Computed values

1. amorphous form of InGaZnO4, O atom (bonded to 1 In and 2 Ga; to 1 In, 2 Ga and 1 Zn without the defect; 2.51 Å from the defect) at an O vacancy (charge +2; the missing O was bonded to 2 In and 1 Ga; nearest metals In at 2.3 Å, Ga at 2.9 Å, In at 3.0 Å, Ga at 3.7 Å and Ga at 3.8 Å): HSE06 on r²SCAN geometries (remark: such values missed their lab check; a learned potential made the glass) quadrupole coupling C_Q of ¹⁷O 5.67 MHz
2. a-InGaZnO (In:Ga:Zn = 5:1:6), O atom (bonded to 2 In and 2 Zn; 3.63 Å from the defect) (the higher in coupling of 2 such) at an O vacancy (charge 0; the missing O was bonded to 2 In and 2 Zn; nearest metals Zn at 1.7 Å, In at 1.8 Å, In at 2.0 Å, Zn at 2.4 Å and Zn at 3.1 Å): r²SCAN (remark: such values missed their lab check; a learned potential made the glass) quadrupole coupling C_Q of ¹⁷O 2.96 MHz, field-gradient asymmetry η 0.62
3. amorphous In-Ga-O with In:Ga = 3:1, O atom (bonded to 2 In and 1 Ga at 1.83 to 2.16 Å) (the lower in coupling of 2 such), sample 4, generated by quenching, no defect introduced: HSE06 on r²SCAN geometries (remark: such values missed their lab check; a learned potential made the glass) quadrupole coupling C_Q of ¹⁷O 4.19 MHz
4. amorphous Ga-Zn oxide (Ga:Zn = 2:1), O atom (bonded to 2 Ga and 1 Zn; 3.98 Å from the defect) at interstitial H (charge -1; as H on metal; nearest metals Zn at 1.6 Å, Zn at 1.7 Å, Zn at 2.4 Å, Zn at 2.8 Å and Ga at 3.5 Å): LAK on r²SCAN geometries (remark: such values missed their lab check; a learned potential made the glass; usually not the lowest form at this charge; includes a lasting rearrangement of the glass) quadrupole coupling C_Q of ¹⁷O -4.33 MHz
5. amorphous In-Ga-Zn oxide (In:Ga:Zn = 3:1:1), O atom (bonded to 3 In and 1 Ga; 2.84 Å from the defect) at interstitial H (charge -1; as a hydroxyl; nearest metals Zn at 2.3 Å, Zn at 2.5 Å, In at 2.5 Å, In at 2.8 Å and Ga at 3.0 Å): HSE06 on r²SCAN geometries (remark: such values missed their lab check; a learned potential made the glass; metals trap two of the electrons, and in HSE06 such forms are almost never as stable as charge +1; includes a lasting rearrangement of the glass) quadrupole coupling C_Q of ¹⁷O -2.52 MHz
6. a-InGaZnO (In:Ga:Zn = 1:1:4), O atom (bonded to 3 In and 1 Zn at 2.06 to 2.33 Å), sample 2, generated by quenching, no defect introduced: r²SCAN (remark: such values missed their lab check; a learned potential made the glass) quadrupole coupling C_Q of ¹⁷O -2.47 MHz, field-gradient asymmetry η 0.48
7. a-InGaZnO (In:Ga:Zn = 2:1:1), O atom (bonded to 4 In at 2.16 to 2.22 Å), sample 3, generated by quenching, no defect introduced: LAK on r²SCAN geometries (remark: such values missed their lab check; a learned potential made the glass) quadrupole coupling C_Q of ¹⁷O -1.17 MHz
8. amorphous In-Ga-Zn oxide (In:Ga:Zn = 10:1:1), O atom (bonded to 2 In and 2 Zn at 1.90 to 2.32 Å), defect-free, quenched sample 1: r²SCAN (remark: such values missed their lab check; a learned potential made the glass) quadrupole coupling C_Q of ¹⁷O 1.97 MHz, field-gradient asymmetry η 0.32
9. a-InGaZnO (In:Ga:Zn = 1:1:2), O atom (bonded to 1 In and 3 Zn; 3.54 Å from the defect) at an O vacancy (charge +2; the missing O was bonded to 1 In, 1 Ga and 2 Zn; nearest metals Zn at 2.4 Å, In at 2.4 Å, Zn at 2.6 Å, Ga at 2.8 Å and Ga at 3.6 Å): LAK on r²SCAN geometries (remark: such values missed their lab check; a learned potential made the glass; includes a lasting rearrangement of the glass) quadrupole coupling C_Q of ¹⁷O 3.15 MHz
10. amorphous Ga-Zn-O with Ga:Zn = 1:1, O atom (bonded to 3 Ga at 1.84 to 2.01 Å), sample 2, generated by quenching, no defect introduced: HSE06 on r²SCAN geometries (remark: such values missed their lab check; a learned potential made the glass) quadrupole coupling C_Q of ¹⁷O 6.12 MHz
11. a-InGaZnO (In:Ga:Zn = 5:1:3), O atom (bonded to 2 In and 2 Zn; 3.46 Å from the defect) at an O vacancy (charge 0; the missing O was bonded to 2 In and 2 Zn; nearest metals Zn at 1.7 Å, Zn at 1.8 Å, In at 2.4 Å, In at 2.7 Å and Zn at 2.7 Å): LAK on r²SCAN geometries (remark: such values missed their lab check; a learned potential made the glass; the sign means little, as η is near 1) quadrupole coupling C_Q of ¹⁷O -1.35 MHz
12. amorphous In-Ga-Zn oxide (In:Ga:Zn = 1:2:1), O atom (bonded to 1 In, 2 Ga and 1 Zn at 1.85 to 2.44 Å), defect-free, quenched sample 2: HSE06 on r²SCAN geometries (remark: such values missed their lab check; a learned potential made the glass) quadrupole coupling C_Q of ¹⁷O -3.48 MHz